DFT results

At the an independent-particle absorption spectrum (r2SCAN, shifted to HSE06's gap) level, Ba(SCN)2 (space group C2/c) (gap: HSE06, wavelength: 589, thickness: 500) shows an Abbe coefficient of 22.8.
According to r2SCAN+D4 with independent particles and HSE06's gap, β-ZrNCl has an Abbe coefficient of 21.0.